According to SevenNet-0 (machine-learned potential), a neutral Ti vacancy in TiGa3 (space group Pm-3m) (32-atom cell, Ga-rich) has a formation energy of -0.10 eV.
At the MACE-MPA-0 (machine-learned potential) level, neutral antisite arsenic on the indium sublattice in trigonal InGaAlAs₃ (space group P3m1, #156) (24-atom host supercell, chemical potentials taken from the elemental phases) shows a formation energy of 1.21 eV.
According to PBEsol, a neutral silicon monovacancy (site 4 of 6) in triclinic SiGe (space group P1, #1) (24-atom supercell) has a mean outward shift of the defect site's first shell of neighbours of -0.148 Å and a largest shift of a host atom of 0.354 Å.
At the PBEsol level, substitutional copper on the nickel site (next to 4 Pt and 6 Si) in monoclinic Pt₄Ni₄Ge₃Si₅ (space group Pm, #6) (1/8 substitution) shows a density of states within about 0.4 eV of the Fermi level of 0.297 states/eV per atom.
At the PBEsol level, trigonal InGaAlSb₃ (space group P3m1, #156) shows a bulk modulus of 49 GPa.
At the r2SCAN+rVV10 level, rhombohedral MnFeP₂Te₆ (space group R3, #146) shows a density of states at the Fermi level of 0.734 states/eV per atom, a spin polarisation near the Fermi level of -1.05 % and a largest spin moment on one atom of 3.760 μB.
At the PET-OMAD-S (machine-learned potential) level, tetragonal Li₄Cu₃AgS₄ (space group I4̄2m, #121) shows a formation energy of -0.72 eV/atom.
According to PBEsol, Zn4S3O (space group P-43m) has a lattice constant a of 5.155 Å, a density of 4.529 g/cm³, a mean distance to the nearest neighbour of 2.138 Å and a mean distance from O to its 4 nearest neighbours of 2.037 Å.
According to PBEsol, substitutional carbon on the nitrogen site in cubic GaAl₃N₄ (space group P4̄3m, #215) (1/16 substitution) has a net spin moment of the cell of 1 μB and a largest spin moment on one atom of 0.293 μB.
At the PBE level, a (010)-oriented orthorhombic Ta₂NbP₃ surface (space group Amm2, #38) (9.9 Å slab) (remark: doubtful: it includes the strain energy of another functional's geometry) shows a surface energy of 2.56 J/m2.
According to PBE0@PBE, monoclinic ZrCl₄ (space group P2/c, #13) has a computed band gap of 5.94 eV.
According to PBE, a (001)-oriented monoclinic Mg₂ZnSi₂ surface (space group P2/c, #13) (10.0 Å slab) (remark: doubtful: it includes the strain energy of another functional's geometry) has a surface energy of 0.77 J/m2.
At the PBE0@PBE level, a sheet of Pb3SnI8 (space group P2/m) (1 layer) (remark: doubtful: the step to a band edge, which was taken from another method's bands, may not hold here) shows an electron affinity of 3.20 eV.
At the PBE+D3(BJ) level, a sheet of MoSeTe (space group P-3m1) (2 layers) shows an ionization energy of 4.10 eV.
At the r²SCAN level, neutral interstitial hydrogen in rhombohedral HfTi₄N₅ (space group R3̄m, #166) (40-atom host supercell, chemical potentials taken from the elemental phases) shows a formation energy of 1.97 eV.
According to r²SCAN, LiMn2InTe4 (space group I-42m) has a largest spin moment on one atom of 4.336 μB.